| Crystal | Symmetry | Method | Result |
|---|---|---|---|
| In4Sr | Cmcm | r2SCAN meta-GGA | unscreened plasma energy of free electrons 5.61 eV; least unscreened plasma energy over polarisations 4.79 eV; lowest plasmon 11.07 eV; plasmonic quality −ε1/ε2 at 633 nm 1.3; sunlight absorbed by an opaque piece 22 %; daylight through a 10 nm film 24 % |
| CuPbAs2O7 | P2_1/c | r2SCAN+U | mean Bader basin volume (Pb) 21.4 Å³; mean Bader basin volume (Cu) 10.5 Å³; mean Bader basin volume (As) 7.6 Å³; mean Bader basin volume (O) 15.1 Å³ |
| AsTeSe2 | P1 | r2SCAN+rVV10 shifted to the HSE06 gap | calculated onset above band gap 0.29 eV; onset of direct absorption at 10 per μm 2.25 eV; direct absorption at 589 nm 7.5 per μm; efficiency of an ideal solar cell 0.5 μm thick by direct absorption 22.4 % |
| 2H delafossite InAgO2 | - | r2SCAN meta-GGA | electron density of states mass 0.32 m_e; effective density of conduction states at 300 K 4.6e+18 per cm³; distance to the next conduction band 1.36 eV; hole mass 2.0 m_e; hole density of states mass 13 m_e; effective density of valence states at 300 K 1.2e+21 per cm³ |